Calculated properties

amorphous multicomponent oxide with In, Ga and Zn cations in a mole ratio of 2:1:2, O atom (bonded to 1 Ga and 3 Zn; 3.14 Å from the defect) at an O vacancy holding one H (charge +1; as H on metal; the missing O was bonded to 1 Ga and 3 Zn; nearest metals Zn at 2.0 Å, Zn at 2.2 Å, Ga at 2.3 Å, Zn at 2.7 Å and Zn at 3.3 Å) by r2SCAN (remark: such values missed their lab check; a learned potential made the glass; the sign means little, as η is near 1) → NQCC C_Q for ¹⁷O -2.95 MHz, asymmetry parameter η of the electric field gradient tensor 0.98
first transition state in the aqueous cleavage of the Si-Si bond of Si(OH)2-Si on an edge of a ten-atom cage cut from silicon and capped with H, as on a (100) face (a cluster model of silicon) by OH⁻ with N(CH3)4⁺, 3 further explicit waters, etchant at 1 mol/L, its parts already together, associative path; at this point: Si-O forms by B3LYP-D4/C-PCM → silicon–silicon separation along the bond to the leaving group 2.363 Å, magnitude of the imaginary frequency ν‡ 170 cm⁻¹, silicon–oxygen separation along the forming bond 2.422 Å, ∠(forming bond, bond to LG) 80 degrees
surface step H₂* → 2 H* over mixed Al/Ni-terminated NiAl(110) carrying 14.9 H per nm², 0.94 nm² cell by harmonic transition-state theory on RPBE//rev-vdW-DF2 (remark: DFT didn't follow the whole path) → log10(k_1/s⁻¹), forward step, T = 200 °C 4.8, log10(k_1/s⁻¹), forward step, T = 300 °C 5.7, log10(k_1/s⁻¹), forward step, T = 400 °C 6.4, log10(reaction probability per collision from the gas) at 300 °C, site blocking by the layer ignored -5.6
Si₂N₂O (Cmc2₁, no. 36), B substitutional on Si adjacent to a N-on-O antisite, charge 0, spin 1, about C1 symmetry, nucleus: Si with 4 N at 1.70 to 1.80 Å, 1.8 Å from the atom with the most spin by PBEsol on HSE06 geometries → spin density integrated over the atom's Voronoi cell 0.011 electrons